Calculated properties

the second transition state in the aqueous oxidation of the Si-Si bond of Si(SiH3)(OH)2-SiH3 (a cluster model of silicon) by peracetic acid with HF, 3 further explicit waters, etchant at 1 mol/L, its parts already together, multistep oxidation; at this point: Si-O forms, Si-Si breaks, O-O breaks and 3 H transfers by ωB97M-V/SMD//B3LYP-D4 => Wiberg bond order (WBO) of the silicon–silicon bond to the leaving group 0.76, q<sub>IAO</sub>(central Si) 1.15 e, leaving Si atom charge (IAO) 0.34 e
the second transition state in the aqueous oxidation of the Si-Si bond of Si(SiH3)F2-SiH3 (a cluster model of silicon) by HOCl, 3 further explicit waters, etchant at 1 mol/L, multistep oxidation; at this point: Si-O forms, Si-Si breaks and O-Cl breaks by ωB97M-V/SMD//B3LYP-D4 => Wiberg bond order (WBO) of the silicon–silicon bond to the leaving group 0.72, q<sub>IAO</sub>(central Si) 1.24 e, leaving Si atom charge (IAO) 0.34 e
intermediate in the aqueous cleavage of the Si-Si bond of SiH(SiH3)2-SiH3 (a cluster model of silicon) by HF with acetic acid, 3 further explicit waters, etchant at 1 mol/L, its parts already together, associative path; at this point: adduct by ωB97M-V/SMD//B3LYP-D4 => Wiberg bond order (WBO) of the silicon–silicon bond to the leaving group 0.81, q<sub>IAO</sub>(central Si) 0.32 e, leaving Si atom charge (IAO) 0.19 e, Wiberg bond order (WBO) of the new silicon–fluorine bond 0.24
Si(SiH<sub>3</sub>)<sub>3</sub>-SiH<sub>3</sub>(aq), reactant, before attack at the bond written as a dash by ωB97M-V/SMD//B3LYP-D4 => Wiberg bond order (WBO) of the silicon–silicon bond to the leaving group 0.99, q<sub>IAO</sub>(central Si) -0.20 e, leaving Si atom charge (IAO) 0.43 e, HOMO energy -9.749 eV, LUMO level (possibly a diffuse orbital) 0.969 eV
the second transition state in the aqueous cleavage of the Si-Si bond of SiH2(OH)-SiH2SiH3 (a cluster model of silicon) by OH⁻, 3 further explicit waters, etchant at 1 mol/L, associative path; at this point: Si-Si breaks by ωB97M-V/SMD//B3LYP-D4 => Wiberg bond order (WBO) of the silicon–silicon bond to the leaving group 0.42, q<sub>IAO</sub>(central Si) 1.22 e, leaving Si atom charge (IAO) -0.23 e
the first intermediate in the aqueous oxidation of the Si-Si bond of SiF-Si at a corner of a ten-atom cage cut from silicon and capped with H, as on a (111) face (a cluster model of silicon) by HO2⁻, 3 further explicit waters, etchant at 1 mol/L, multistep oxidation; at this point: adduct by ωB97M-V/SMD//B3LYP-D4 => Wiberg bond order (WBO) of the silicon–silicon bond to the leaving group 0.91, q<sub>IAO</sub>(central Si) 0.80 e, leaving Si atom charge (IAO) 0.15 e, Wiberg bond order (WBO) of the new silicon–oxygen bond 0.66
the intermediate in the aqueous oxidation of the Si-Si bond of Si(SiH3)F2-SiH3 (a cluster model of silicon) by Cl2, 3 further explicit waters, etchant at 1 mol/L, multistep oxidation; at this point: adduct by ωB97M-V/SMD//B3LYP-D4 => Wiberg bond order (WBO) of the silicon–silicon bond to the leaving group 0.92, q<sub>IAO</sub>(central Si) 1.16 e, leaving Si atom charge (IAO) 0.31 e, Wiberg bond order (WBO) of the new silicon–oxygen bond 0.64
fifth transition state in the aqueous cleavage of the Si-Si bond of Si(NH2)3-SiH3 (a cluster model of silicon-rich nitride) by HF, 3 further explicit waters, etchant at 1 mol/L, associative path; at this point: Si-Si breaks by ωB97M-V/SMD//B3LYP-D4 => Wiberg bond order (WBO) of the silicon–silicon bond to the leaving group 0.25, q<sub>IAO</sub>(central Si) 1.76 e, leaving Si atom charge (IAO) -0.25 e
first transition state in the aqueous cleavage of the Si-Si bond of Si(OH)2F-SiH3 (a cluster model of silicon) by HF, 3 further explicit waters, etchant at 1 mol/L, associative path; at this point: Si-F forms and 2 H transfers by ωB97M-V/SMD//B3LYP-D4 => Wiberg bond order (WBO) of the silicon–silicon bond to the leaving group 0.90, q<sub>IAO</sub>(central Si) 1.59 e, leaving Si atom charge (IAO) 0.30 e, WBI of the forming Si–F bond 0.17
second transition state in the aqueous oxidation of the Si-Si bond of Si(OH)3-SiH3 (a cluster model of silicon) by HO2⁻, 6 further explicit waters, etchant at 1 mol/L, multistep oxidation; at this point: Si-O forms, Si-Si breaks, O-O breaks and H transfer by ωB97M-V/SMD//B3LYP-D4 => Wiberg bond order (WBO) of the silicon–silicon bond to the leaving group 0.63, q<sub>IAO</sub>(central Si) 1.63 e, leaving Si atom charge (IAO) 0.27 e
first transition state in the aqueous cleavage of the Si-Si bond of Si(GeH3)2(OH)-SiH3 (a cluster model of SiGe) by OH⁻, 3 further explicit waters, etchant at 1 mol/L, associative path; at this point: Si-O forms by ωB97M-V/SMD//B3LYP-D4 => Wiberg bond order (WBO) of the silicon–silicon bond to the leaving group 0.94, q<sub>IAO</sub>(central Si) 0.67 e, leaving Si atom charge (IAO) 0.36 e, WBI of the forming Si–O bond 0.10
transition state in the aqueous cleavage of the Si-Si bond of Si(SiH3)2(OH)-SiH3 (a cluster model of silicon) by water, no further explicit waters, etchant at 1 mol/L, direct path with no adduct; at this point: Si-O forms, Si-Si breaks and H transfer by ωB97M-V/SMD//B3LYP-D4 => Wiberg bond order (WBO) of the silicon–silicon bond to the leaving group 0.26, q<sub>IAO</sub>(central Si) 0.91 e, leaving Si atom charge (IAO) -0.18 e, WBI of the forming Si–O bond 0.47
the second transition state in the aqueous oxidation of the Si-Si bond of Si(SiH3)2(OH)-SiH3 (a cluster model of silicon) by H2O2 with HCl, 3 further explicit waters, etchant at 1 mol/L, its parts already together, multistep oxidation; at this point: Si-O forms, Si-Si breaks, O-O breaks and 2 H transfers by ωB97M-V/SMD//B3LYP-D4 => Wiberg bond order (WBO) of the silicon–silicon bond to the leaving group 0.69, q<sub>IAO</sub>(central Si) 0.71 e, leaving Si atom charge (IAO) 0.29 e
intermediate in the aqueous oxidation of the Si-Si bond of Si(SiH3)(OH)2-SiH3 (a cluster model of silicon) by H2O2 with F⁻, 3 further explicit waters, etchant at 1 mol/L, its parts already together, multistep oxidation; at this point: adduct by ωB97M-V/SMD//B3LYP-D4 => Wiberg bond order (WBO) of the silicon–silicon bond to the leaving group 0.87, q<sub>IAO</sub>(central Si) 1.10 e, leaving Si atom charge (IAO) 0.29 e
first transition state in the aqueous oxidation of the Si-Si bond of Si(SiH3)2(OH)-SiH3 (a cluster model of silicon) by H2O2, 6 further explicit waters, etchant at 1 mol/L, multistep oxidation; at this point: Si-O forms and 2 H transfers by ωB97M-V/SMD//B3LYP-D4 => Wiberg bond order (WBO) of the silicon–silicon bond to the leaving group 0.96, q<sub>IAO</sub>(central Si) 0.52 e, leaving Si atom charge (IAO) 0.37 e, WBI of the forming Si–O bond 0.10
first transition state in the aqueous cleavage of the Si-Si bond of Si(OH)3-SiH3 (a cluster model of silicon) by water, 6 further explicit waters, in pure water, associative path; at this point: Si-O forms and H transfer by ωB97M-V/SMD//B3LYP-D4 => Wiberg bond order (WBO) of the silicon–silicon bond to the leaving group 0.86, q<sub>IAO</sub>(central Si) 1.53 e, leaving Si atom charge (IAO) 0.24 e, WBI of the forming Si–O bond 0.42
transition state in the aqueous oxidation of the Si-Si bond of Si(SiH3)F2-SiH3 (a cluster model of silicon) by Br2, 3 further explicit waters, etchant at 1 mol/L, one-step oxidation; at this point: Si-O forms, Si-Br forms, Si-Si breaks, Br-Br breaks and H transfer by ωB97M-V/SMD//B3LYP-D4 => Wiberg bond order (WBO) of the silicon–silicon bond to the leaving group 0.87, q<sub>IAO</sub>(central Si) 1.21 e, leaving Si atom charge (IAO) 0.26 e, WBI of the forming Si–O bond 0.34
the first intermediate in the aqueous cleavage of the Si-Si bond of SiF-Si at a corner of a ten-atom cage cut from silicon and capped with H, as on a (111) face (a cluster model of silicon) by HF2⁻, 3 further explicit waters, etchant at 1 mol/L, associative path; at this point: adduct by ωB97M-V/SMD//B3LYP-D4 => Wiberg bond order (WBO) of the silicon–silicon bond to the leaving group 0.93, q<sub>IAO</sub>(central Si) 0.82 e, leaving Si atom charge (IAO) 0.16 e
intermediate in the aqueous oxidation of the Si-Si bond of SiH2(OH)-SiH2F (a cluster model of silicon) by HO2⁻, 3 further explicit waters, etchant at 1 mol/L, multistep oxidation; at this point: with the bond whole by ωB97M-V/SMD//B3LYP-D4 => Wiberg bond order (WBO) of the silicon–silicon bond to the leaving group 0.90, q<sub>IAO</sub>(central Si) 0.75 e, leaving Si atom charge (IAO) 0.89 e
the second intermediate in the aqueous oxidation of the Si-Si bond of SiF-Si at a corner of a ten-atom cage cut from silicon and capped with H, as on a (111) face (a cluster model of silicon) by HO2⁻, 3 further explicit waters, etchant at 1 mol/L, multistep oxidation; at this point: with the bond broken and a new group on the center by ωB97M-V/SMD//B3LYP-D4 => Wiberg bond order (WBO) of the silicon–silicon bond to the leaving group 0.03, q<sub>IAO</sub>(central Si) 1.11 e, leaving Si atom charge (IAO) -0.27 e, Wiberg bond order (WBO) of the new silicon–oxygen bond 0.78
intermediate in the aqueous oxidation of the Si-Si bond of Si(OH)-Si at a corner of a ten-atom cage cut from silicon and capped with H, as on a (111) face (a cluster model of silicon) by HO2⁻, 3 further explicit waters, etchant at 1 mol/L, multistep oxidation; at this point: adduct by ωB97M-V/SMD//B3LYP-D4 => Wiberg bond order (WBO) of the silicon–silicon bond to the leaving group 0.89, q<sub>IAO</sub>(central Si) 0.83 e, leaving Si atom charge (IAO) 0.15 e
first transition state in the aqueous cleavage of the Si-Si bond of SiF-Si under the dimer of a nine-atom cage cut from Si(100) and capped with H (a cluster model of silicon) by F⁻, 3 further explicit waters, etchant at 1 mol/L, associative path; at this point: Si-F forms by ωB97M-V/SMD//B3LYP-D4 => Wiberg bond order (WBO) of the silicon–silicon bond to the leaving group 0.87, q<sub>IAO</sub>(central Si) 0.72 e, leaving Si atom charge (IAO) 0.12 e, WBI of the forming Si–F bond 0.20
second transition state in the aqueous oxidation of the Si-Si bond of SiH2F-SiH3 (a cluster model of silicon) by peracetic acid, 3 further explicit waters, etchant at 1 mol/L, multistep oxidation; at this point: Si-O forms, Si-Si breaks, O-O breaks and 2 H transfers by ωB97M-V/SMD//B3LYP-D4 => Wiberg bond order (WBO) of the silicon–silicon bond to the leaving group 0.71, q<sub>IAO</sub>(central Si) 1.05 e, leaving Si atom charge (IAO) 0.35 e
intermediate in the aqueous oxidation of the Si-Si bond of Si(OH)3-SiH3 (a cluster model of silicon) by HO2⁻, 2 further explicit waters, etchant at 1 mol/L, multistep oxidation; at this point: adduct by ωB97M-V/SMD//B3LYP-D4 => Wiberg bond order (WBO) of the silicon–silicon bond to the leaving group 0.82, q<sub>IAO</sub>(central Si) 1.53 e, leaving Si atom charge (IAO) 0.25 e